Computed values

We ran r2SCAN meta-GGA on AgAs₂Ga₃Se₂ (P4̄m2) and found that its electronic permittivity is 9.89, its ionic permittivity is 2.58, its refractive index is 3.15, its birefringence is 0.102, its reflectance below the gap is 0.268 and its electronic polarisability is 34.1 Å³ per formula unit.